Simulation summary

K2PtAs2 (Cmcm), n-type carriers
functional: r2SCAN+SOC
remark: The undoped crystal's own electrons and holes change the coefficient by 10 μV/K or more up to 10¹⁸ per cm³ at 300 K, up to 10²⁰ at 600 K and up to 10²⁰ at 900 K, and the second set's often at heavier doping and lower temperature too. Those values, of which some even have their sign reversed, hang on the gap, and on giving electrons and holes the same relaxation time. r2SCAN usually makes a gap too narrow. HSE06 gives these bands a gap of 0.86 eV
S (300 K, doping 1e+18 cm⁻³): -547 uV/K
S (300 K, doping 1e+19 cm⁻³): -458 uV/K
S (300 K, doping 1e+20 cm⁻³): -264 uV/K
S (300 K, doping 1e+21 cm⁻³): -82 uV/K

La2NCl3 (Ibam), valence-band holes
functional: HSE06+SOC
S (300 K, doping 1e+18 cm⁻³): 614 uV/K
S (300 K, doping 1e+19 cm⁻³): 419 uV/K
S (300 K, doping 1e+20 cm⁻³): 241 uV/K
S (300 K, doping 1e+21 cm⁻³): 118 uV/K

Ba2CaC6O6N6 (R-3), n-type carriers
functional: r2SCAN+SOC
S (300 K, doping 1e+18 cm⁻³): -742 uV/K
S (300 K, doping 1e+19 cm⁻³): -543 uV/K
S (300 K, doping 1e+20 cm⁻³): -346 uV/K
S (300 K, doping 1e+21 cm⁻³): -152 uV/K

CaMg2Sb2 (P-3m1), valence-band holes
functional: r2SCAN+SOC
remark: The undoped crystal's own electrons and holes change the coefficient by 10 μV/K or more up to 10¹⁸ per cm³ at 900 K, and the second set's often at heavier doping and lower temperature too. Those values hang on the gap, and on giving electrons and holes the same relaxation time. r2SCAN usually makes a gap too narrow. HSE06 gives these bands a gap of 1.14 eV
S (300 K, doping 1e+18 cm⁻³): 357 uV/K
S (300 K, doping 1e+19 cm⁻³): 179 uV/K
S (300 K, doping 1e+20 cm⁻³): 77 uV/K

Ba3ZnON2 (P4/mmm), holes
functional: r2SCAN+SOC
remark: The undoped crystal's own electrons and holes change the coefficient by 10 μV/K or more up to 10¹⁸ per cm³ at 600 K and up to 10¹⁹ at 900 K, and the second set's often at heavier doping and lower temperature too. Those values, of which some even have their sign reversed, hang on the gap, and on giving electrons and holes the same relaxation time. r2SCAN usually makes a gap too narrow. HSE06 gives these bands a gap of 1.21 eV
S (300 K, doping 1e+18 cm⁻³): 538 uV/K
S (300 K, doping 1e+19 cm⁻³): 346 uV/K
S (300 K, doping 1e+20 cm⁻³): 188 uV/K
S (300 K, doping 1e+21 cm⁻³): 98 uV/K

Ca2Al(SO4)2ClF2·4H2O (I4/m), holes
functional: HSE06+SOC
remark: The holes are so heavy that they may hop rather than move in bands, which the calculation assumes
S (300 K, doping 1e+18 cm⁻³): 754 uV/K
S (300 K, doping 1e+19 cm⁻³): 556 uV/K
S (300 K, doping 1e+20 cm⁻³): 357 uV/K
S (300 K, doping 1e+21 cm⁻³): 160 uV/K

K3PtH5 (P4/mbm), valence-band holes
functional: HSE06+SOC
S (300 K, doping 1e+18 cm⁻³): 581 uV/K
S (300 K, doping 1e+19 cm⁻³): 383 uV/K
S (300 K, doping 1e+20 cm⁻³): 194 uV/K
S (300 K, doping 1e+21 cm⁻³): 57 uV/K

wurtzite cadmium monoxide (P63mc), valence-band holes
functional: HSE06+SOC
S (300 K, doping 1e+18 cm⁻³): 605 uV/K
S (300 K, doping 1e+19 cm⁻³): 408 uV/K
S (300 K, doping 1e+20 cm⁻³): 223 uV/K
S (300 K, doping 1e+21 cm⁻³): 78 uV/K

BaTiTeO6 (P312), n-type carriers
functional: r2SCAN+SOC
S (300 K, doping 1e+18 cm⁻³): -511 uV/K
S (300 K, doping 1e+19 cm⁻³): -316 uV/K
S (300 K, doping 1e+20 cm⁻³): -142 uV/K
S (300 K, doping 1e+21 cm⁻³): -37 uV/K

Na3TlO2 (Pnma), n-type carriers
functional: r2SCAN+SOC
S (300 K, doping 1e+18 cm⁻³): -533 uV/K
S (300 K, doping 1e+19 cm⁻³): -336 uV/K
S (300 K, doping 1e+20 cm⁻³): -153 uV/K
S (300 K, doping 1e+21 cm⁻³): -30 uV/K

Ca2Bi2O5 (P21/c), n-type carriers
functional: r2SCAN+SOC
S (300 K, doping 1e+18 cm⁻³): -588 uV/K
S (300 K, doping 1e+19 cm⁻³): -390 uV/K
S (300 K, doping 1e+20 cm⁻³): -197 uV/K
S (300 K, doping 1e+21 cm⁻³): -38 uV/K

Ba2Sb2O2Se3 (C2/m), n-type carriers
functional: HSE06+SOC
S (300 K, doping 1e+18 cm⁻³): -565 uV/K
S (300 K, doping 1e+19 cm⁻³): -367 uV/K
S (300 K, doping 1e+20 cm⁻³): -170 uV/K
S (300 K, doping 1e+21 cm⁻³): -11 uV/K

bismuth metaphosphate (BiP3O9) (P21/c), valence-band holes
functional: HSE06+SOC
S (300 K, doping 1e+18 cm⁻³): 583 uV/K
S (300 K, doping 1e+19 cm⁻³): 386 uV/K
S (300 K, doping 1e+20 cm⁻³): 196 uV/K
S (300 K, doping 1e+21 cm⁻³): 52 uV/K

huntite-type dysprosium aluminoborate, valence-band holes
functional: hybrid DFT (HSE06)
remark: The holes are so heavy that they may hop rather than move in bands, which the calculation assumes
S (300 K, doping 1e+18 cm⁻³): 829 uV/K
S (300 K, doping 1e+19 cm⁻³): 631 uV/K
S (300 K, doping 1e+20 cm⁻³): 432 uV/K
S (300 K, doping 1e+21 cm⁻³): 232 uV/K

La2Si2O7 (P21/c), holes
functional: HSE06+SOC
S (300 K, doping 1e+18 cm⁻³): 628 uV/K
S (300 K, doping 1e+19 cm⁻³): 430 uV/K
S (300 K, doping 1e+20 cm⁻³): 241 uV/K
S (300 K, doping 1e+21 cm⁻³): 110 uV/K

tungstic oxide (WO3) (Pnma), valence-band holes
functional: HSE06+SOC
S (300 K, doping 1e+18 cm⁻³): 767 uV/K
S (300 K, doping 1e+19 cm⁻³): 569 uV/K
S (300 K, doping 1e+20 cm⁻³): 373 uV/K
S (300 K, doping 1e+21 cm⁻³): 192 uV/K

Ca4N2S (Cmcm), electrons
functional: HSE06+SOC
S (300 K, doping 1e+18 cm⁻³): -376 uV/K
S (300 K, doping 1e+19 cm⁻³): -189 uV/K
S (300 K, doping 1e+20 cm⁻³): -60 uV/K
S (300 K, doping 1e+21 cm⁻³): -31 uV/K

scheelite-type barium molybdate(VI), valence-band holes
functional: r2SCAN+SOC
S (300 K, doping 1e+18 cm⁻³): 775 uV/K
S (300 K, doping 1e+19 cm⁻³): 576 uV/K
S (300 K, doping 1e+20 cm⁻³): 379 uV/K
S (300 K, doping 1e+21 cm⁻³): 188 uV/K

BaSr2Ti2O7 (I4/mmm), valence-band holes
functional: r2SCAN+SOC
S (300 K, doping 1e+18 cm⁻³): 617 uV/K
S (300 K, doping 1e+19 cm⁻³): 420 uV/K
S (300 K, doping 1e+20 cm⁻³): 232 uV/K
S (300 K, doping 1e+21 cm⁻³): 112 uV/K

In3SbS6 (P21/m), n-type carriers
functional: HSE06+SOC
S (300 K, doping 1e+18 cm⁻³): -542 uV/K
S (300 K, doping 1e+19 cm⁻³): -345 uV/K
S (300 K, doping 1e+20 cm⁻³): -154 uV/K
S (300 K, doping 1e+21 cm⁻³): -46 uV/K

CaMg2As2 (P-3m1), n-type carriers
functional: HSE06+SOC
S (300 K, doping 1e+18 cm⁻³): -548 uV/K
S (300 K, doping 1e+19 cm⁻³): -351 uV/K
S (300 K, doping 1e+20 cm⁻³): -166 uV/K
S (300 K, doping 1e+21 cm⁻³): -39 uV/K

PrAuSn (P63mc), n-type carriers
functional: hybrid DFT (HSE06)
S (300 K, doping 1e+18 cm⁻³): -22 uV/K
S (300 K, doping 1e+19 cm⁻³): -22 uV/K
S (300 K, doping 1e+20 cm⁻³): -29 uV/K
S (300 K, doping 1e+21 cm⁻³): -40 uV/K

La2O2(O2) (C2/m), valence-band holes
functional: r2SCAN+SOC
S (300 K, doping 1e+18 cm⁻³): 675 uV/K
S (300 K, doping 1e+19 cm⁻³): 477 uV/K
S (300 K, doping 1e+20 cm⁻³): 286 uV/K
S (300 K, doping 1e+21 cm⁻³): 141 uV/K

Ga2Ge2O7 (C2/m), valence-band holes
functional: r2SCAN+SOC
S (300 K, doping 1e+18 cm⁻³): 706 uV/K
S (300 K, doping 1e+19 cm⁻³): 508 uV/K
S (300 K, doping 1e+20 cm⁻³): 316 uV/K
S (300 K, doping 1e+21 cm⁻³): 159 uV/K